Calculated properties

Compound	System	Method	Remark	Result
GaN (wurtzite), Mg content 16.7% and Hf content 16.7% of cation sites	zero external stress, random alloy modelled by one Ga₃₂Mg₈Hf₈N₄₈ SQS, no domain walls	r2SCAN meta-GGA	not checked against measurements	33 component of the piezoelectric stress tensor e 1.55 C m⁻²; 31 component of the piezoelectric stress tensor e -0.48 C m⁻²; 15 component of the piezoelectric stress tensor e -0.25 C m⁻²; e31,eff of a substrate-clamped thin film -1.14 C m⁻²
GaN (wurtzite), Li content 8.33% and P content 8.33% of cation sites	zero external stress, random alloy modelled by one Ga₄₀Li₄P₄N₄₈ SQS, no domain walls	DFT (PBEsol)	not checked against measurements; functionals disagree widely	33 component of the piezoelectric stress tensor e 0.45 C m⁻²
Ga- and Nb-codoped o-ZrO₂ (Pca2₁), Ga at 6.25% and Nb at 6.25% of the cation sublattice	fully relaxed, one Zr₂₈Ga₂Nb₂O₆₄ special quasirandom structure (SQS), single-domain, x_1 along the long axis and x_3 along P, with P referenced to fluorite	DFT-LDA	not checked against measurements	33 component of the piezoelectric stress tensor e -1.92 C m⁻²; 31 component of the piezoelectric stress tensor e -1.79 C m⁻²; 32 component of the piezoelectric stress tensor e -2.00 C m⁻²; 15 component of the piezoelectric stress tensor e -0.25 C m⁻²; 24 component of the piezoelectric stress tensor e 0.93 C m⁻²
polar orthorhombic (Pca21) ZrO2 with Te on 12.5% of the cation sites	stress-free, one quasi-random Zr28Te4O64 cell, single domain, axis 1 the long one and 3 along the polarization as counted from fluorite	DFT (PBEsol)	not checked against measurements	33 component of the piezoelectric stress tensor e -0.88 C m⁻²; 31 component of the piezoelectric stress tensor e -1.50 C m⁻²; 32 component of the piezoelectric stress tensor e -1.28 C m⁻²; 15 component of the piezoelectric stress tensor e -0.40 C m⁻²; 24 component of the piezoelectric stress tensor e 0.69 C m⁻²